DFT results

| Formula | Symmetry | Functional | Remark | net magnetization [μ_B/atom] |
|---|---|---|---|---|
| YBi2ScO8 | #15 | DFT (r2SCAN) | - | 0.00 |
| CeTh3O8 | #221 | DFT (r2SCAN) | - | 0.00 |
| Zr2TaC3 | #164 | DFT (r2SCAN) | - | 0.00 |
| Nb9Ir26Zn9 | C2/m | DFT (r2SCAN) | - | 0.00 |
| Bi5AlTiSi5O21 | P1 | B3LYP | - | 0.00 |
| NaSr3LaTi5O15 | #121 | DFT (r2SCAN) | - | 0.00 |
| CsGaTeS | #9 | DFT (r2SCAN) | - | 0.00 |
| MgAl2SiO6 | #63 | DFT (r2SCAN) | - | 0.00 |
| ZnGaO(BO3) | #62 | DFT (r2SCAN) | - | 0.00 |
| MgAl3GeAsTe2 | #4 | hybrid DFT (HSE06) | - | 0.00 |
| In3Se4S | #166 | r2SCAN+rVV10 | the magnetic order is undecided | 0.00 |
| NaAg2Mg2Ga3S8 | #3 | DFT (r2SCAN) | - | 0.00 |